Within r2SCAN+rVV10, benzotriazole adsorbed on amorphous SiO2 with 4.1 F per nm² (associative (non-dissociative) adsorption at 0.69 nm⁻²) (remark: one small patch, and a learned potential made the glass; the surface is metastable, as it has a lower form) is found to have a surface distortion energy of 0.18 eV, an adsorbate preparation energy of 0.01 eV, an adsorbate-surface interaction energy relative to the deformed fragments of -1.03 eV and a nonlocal correlation contribution to the adsorption energy (dispersion) of -0.43 eV. Within r2SCAN+rVV10, adsorption structure of WF<sub>6</sub> on bare, non-hydroxylated α-Al<sub>2</sub>O<sub>3</sub>(0001) (associative (non-dissociative) adsorption at 0.73 nm⁻²) (remark: partly dissociated, with a bond stretched by over 18%; at best metastable, as a reacted form is lower in r2SCAN+rVV10; a bond of the surface opens) is found to have a surface distortion energy of 3.21 eV, an adsorbate preparation energy of 4.55 eV, an adsorbate-surface interaction energy relative to the deformed fragments of -9.96 eV and a nonlocal correlation contribution to the adsorption energy (dispersion) of -0.38 eV. AlMe2(OiPr) adsorbed on Si(100)-(2×1), with one Cl on each dimer atom (associative (non-dissociative) adsorption at 0.85 nm⁻²) was studied in r2SCAN+rVV10 (remark: at best metastable, as a reacted form is lower in r2SCAN+rVV10), where its surface distortion energy equals 0.00 eV, its adsorbate preparation energy equals 0.01 eV, its adsorbate-surface interaction energy relative to the deformed fragments equals -0.48 eV and its nonlocal correlation contribution to the adsorption energy (dispersion) equals -0.32 eV.